{"formula": "SnGe", "sg": "#166", "case": "Al at the Sn position (next to 4 Ge), 1 out of 16", "xc": "r2SCAN meta-GGA", "substitution energy [eV]": -0.25}
{"formula": "SrPt4In", "sg": "#216", "case": "Al at the In position, 1 out of 4", "xc": "HSE06 hybrid DFT", "remark": "doubtful: it includes the strain energy of another functional's geometry", "substitution energy [eV]": 0.32}
{"formula": "D022 NbAl3", "sg": "#139", "case": "Mg at the Nb position, 1 out of 9", "xc": "DFT (PBEsol)", "substitution energy [eV]": 2.51}
{"formula": "La2PtPdP2", "sg": "P-6m2", "case": "Se substituting for P (next to 3 Pd), 1 in 8", "xc": "optB86b-vdW", "remark": "doubtful: it includes the strain energy of another functional's geometry", "substitution energy [eV]": -0.01}
{"formula": "Sn2Si6C7Ge", "sg": "Cm", "case": "B substituting for C (site 2 of 7), 1 in 14", "xc": "rev-vdW-DF2", "remark": "doubtful: it includes the strain energy of another functional's geometry", "substitution energy [eV]": -0.22}
{"formula": "La3Y5S8", "sg": "#166", "case": "P at the S position (next to 2 La and 4 Y), 1 out of 16", "xc": "HSE06 hybrid DFT", "substitution energy [eV]": 0.47}
{"formula": "YTaN2", "sg": "#166", "case": "O at the N position, 1 out of 14", "xc": "SOGGA11", "substitution energy [eV]": -0.82}
{"formula": "Co4GaSe8", "sg": "#119", "case": "Te at the Se position (4-fold site), 1 out of 16", "xc": "DFT (PBEsol)", "substitution energy [eV]": 0.52}
{"formula": "Ti2VAu", "sg": "#131", "case": "Zr at the Ti position, 1 out of 16", "xc": "r2SCAN+rVV10", "remark": "doubtful: it includes the strain energy of another functional's geometry", "substitution energy [eV]": 0.45}
{"formula": "Mg2RuH4", "sg": "#63", "case": "Sr at the Mg position, 1 out of 16", "xc": "HSE06 hybrid DFT", "substitution energy [eV]": 0.39}
{"formula": "Sb3Se4", "sg": "#166", "case": "Br at the Se position (3-fold site), 1 out of 16", "xc": "BEEF-vdW", "substitution energy [eV]": -0.04}
{"formula": "Hf3ZrS7Se", "sg": "Pm", "case": "V substituting for Hf (site 2 of 3), 1 in 6", "xc": "r2SCAN+D3(BJ)", "substitution energy [eV]": 3.10}
{"formula": "BaSrCu", "sg": "P1", "case": "Zn substituting for Cu (site 2 of 2), 1 in 12", "xc": "r2SCAN meta-GGA", "remark": "doubtful: the cells may be in different spin or electronic states, so their differences needn't come from the stated change", "substitution energy [eV]": -0.63}
{"formula": "Ti2TaSn", "sg": "#131", "case": "Mn at the Ti position, 1 out of 16", "xc": "DFT (PBEsol)", "substitution energy [eV]": 0.61}
{"formula": "Co3Si", "sg": "#194", "case": "Ir at the Si position, 1 out of 6", "xc": "r2SCAN meta-GGA", "substitution energy [eV]": 1.76}
{"formula": "SrLa3Ti4O12", "sg": "#25", "case": "F at the O position (site 2 of 6), 1 out of 24", "xc": "SevenNet-l3i5 (machine-learned potential)", "substitution energy [eV]": 0.59}
{"formula": "ZnGa4Al5", "sg": "#2", "case": "Ge at the Ga position (site 2 of 2), 1 out of 20", "xc": "HSE06 hybrid DFT", "substitution energy [eV]": 0.44}
{"formula": "Y3ScIn4N8", "sg": "#8", "case": "Ti at the In position (site 3 of 4), 1 out of 8", "xc": "r2SCAN+rVV10", "substitution energy [eV]": -2.71}
{"formula": "Hf2Fe2Zn", "sg": "#127", "case": "Mn at the Fe position, 1 out of 12", "xc": "r2SCAN meta-GGA", "remark": "doubtful: it includes the strain energy of another functional's geometry", "substitution energy [eV]": 0.21}
{"formula": "Zr5TaGe4", "sg": "P4/m", "case": "In substituting for Ge, 1 in 12", "xc": "PET-MAD-S 1.6 (machine-learned potential)", "substitution energy [eV]": 1.63}
{"formula": "MAX-phase Ti2GaN", "case": "Zr at the Ti position, 1 out of 16", "xc": "rev-vdW-DF2", "remark": "doubtful: it includes the strain energy of another functional's geometry", "substitution energy [eV]": 0.42}
{"formula": "MgTiGa2", "sg": "#123", "case": "Cd at the Mg position, 1 out of 8", "xc": "DFT (PBEsol)", "substitution energy [eV]": 0.31}
{"formula": "Y6FeIn2", "sg": "P-62m", "case": "Al substituting for In, 1 in 6", "xc": "MACE-MPA-0 (machine-learned potential)", "substitution energy [eV]": 0.38}
{"formula": "Cu3AsS4", "sg": "#31", "case": "Pb at the Cu position (site 1 of 2), 1 out of 12", "xc": "r2SCAN+rVV10", "substitution energy [eV]": 0.97}
{"formula": "L12 PtCu3", "case": "Ag at the Pt position, 1 out of 8", "xc": "MACE-MPA-0 (machine-learned potential)", "substitution energy [eV]": 0.80}
{"formula": "1T-ZrTe2", "case": "Pb at the Zr position, 1 out of 9", "xc": "optB88-vdW", "remark": "doubtful: it includes the strain energy of another functional's geometry", "substitution energy [eV]": 2.95}
{"formula": "Sr4N2HBr", "sg": "#166", "case": "C at the N position, 1 out of 8", "xc": "HSE06 hybrid DFT", "substitution energy [eV]": 3.70}
{"formula": "Ga5AlN5As", "sg": "#8", "case": "P at the N position (site 3 of 5), 1 out of 15", "xc": "r2SCAN+D4", "substitution energy [eV]": 1.74}
{"formula": "MoPt4Ni3", "sg": "#12", "case": "Co at the Ni position (next to 4 Mo and 8 Pt), 1 out of 12", "xc": "DFT (PBEsol)", "remark": "doubtful: it relaxed to a cell whose proportions differ from the given one's by over 8%", "substitution energy [eV]": 0.06}
{"formula": "triclinic BiNbO4", "case": "Pt at the Nb position (site 1 of 2), 1 out of 4", "xc": "HSE06 hybrid DFT", "remark": "doubtful: it includes the strain energy of another functional's geometry", "substitution energy [eV]": 9.77}
{"formula": "Mn2Co21B6", "sg": "#225", "case": "Zn at the Co position (3-fold site), 1 out of 21", "xc": "PET-OMat-S (machine-learned potential)", "substitution energy [eV]": 0.73}
{"formula": "Ca2BiSbO6", "sg": "R-3", "case": "As substituting for Sb, 1 in 4", "xc": "DFT (PBEsol)", "substitution energy [eV]": 0.96}